DFT results

r2SCAN ΔSCF on r2SCAN+rVV10 geometries gives a surface Mo atom (bonded to 10 Mo, and to 2 C and Ru of the adsorbate; level with the adsorbate-free surface's top heavy atom) beside reacted tricarbonyl(2,3-dimethylbutadiene)ruthenium (split into C8H10O2Ru (on Mo) and CO (on Mo)) on Mo(110) (clean surface) (coverage = 0.89/nm2) (remark: its lab check passed, but had no case like this; other products may be lower) a core-level Mo 3d5/2 binding energy (from the Fermi level, calibrated to one measured line) of 227.78 eV, a core-level Mo 3d5/2 binding-energy shift (relative to the substrate's own line) of -0.11 eV, an initial-state part of the Mo 3d5/2 shift (relative to the substrate's own line) of -0.11 eV and a final-state (screening) part of the Mo 3d5/2 shift (relative to the substrate's own line) of 0.00 eV.